Simulation summary

ordered Sb2S0.5Se2.5 (C2/m, #12) was studied in DFT-r2SCAN, where its density of states N(E) averaged over approximately EF ± 0.2 eV equals 0.090 states/eV per atom.
K4Au2PBi (Amm2, #38) was studied in DFT-PBEsol, where its lowest q = 0 optical phonon frequency ν_opt (minus sign if imaginary) equals 33.95 cm^-1.
Within DFT-r2SCAN, CaTi2O4 (Cmcm, #63) is found to have a longest Ti–neighbour distance in the first coordination sphere of 2.120 Å.
Ta8NiC4S8 (R-3m, #166) was studied in PET-OMat-S (machine-learned potential), where its average volume per atom equals 15.3 Å3/atom.
Sc2CF2 (P-3m1, #164) was studied in optB88-vdW, where its average volume per atom equals 12.5 Å3/atom.
Within DFT-r2SCAN, Hf2BiAs (R-3m) is found to have a density of states N(E) averaged over approximately EF ± 0.2 eV of 0.397 states/eV per atom and an avg. Fermi velocity vF of 4.344 10⁵ m/s.
Within SevenNet-0 (machine-learned potential), Zr6CSn (R-3, #148) is found to have a ΔEf of -0.40 eV atom⁻¹.
Within DFT-PBEsol, ordered Mo0.25W0.75 (Cmcm, #63) (cell parameters taken from MoCr3) is found to have a density of states N(E) averaged over approximately EF ± 0.2 eV of 0.493 states/eV per atom.
Within PET-OMat-S (machine-learned potential), Mn2FeCoNi2 (P3m1, #156) is found to have an isotropic shear modulus μ (Hill approximation) of 53.01 GPa, a Young's modulus E in the Hill approximation of 141.0 GPa, an elastic stiffness constant C11 of 257.5 GPa, an elastic stiffness constant C12 of 107.6 GPa, an elastic stiffness constant C13 of 69.14 GPa and an elastic stiffness constant C33 of 244.7 GPa.
Ta3WTi2C6 (P-3m1, #164) was studied in PBEsol+DMFT, where its highest long-lived on-site d-electron moment in the paramagnetic (PM) phase equals 0.052 μ_B, its maximum instantaneous local moment of a d shell equals 1.507 μ_B and its quasiparticle mass renormalisation equals 1.029.
Within DFT-r2SCAN, La2CoIr3B4C2 (C222, #21) (remark: doubtful) is found to have a cell parameter along the b axis of 10.45 Å.
Within DFT-HSE06, ordered Ta0.5Nb1.5CoSi2 (Cm, #8) is found to have a calculated band gap Eg of 0.00 eV.
Fe7Ru3PdNi3 (P4mm) was studied in DFT-PBEsol (remark: doubtful), where its ΔEf equals 0.06 eV atom⁻¹.
Within LAK, TiAuTl2 (P4/mmm, #123) is found to have a ΔEf of 0.30 eV atom⁻¹.
Within GLLB-SC, ordered In0.125Ga0.625Al0.25As (C2, #5) is found to have a calculated band gap Eg of 1.21 eV.
Within DFT-HSE06, RbCaSbI6 (P312, #149) is found to have a ΔEf of -1.21 eV atom⁻¹.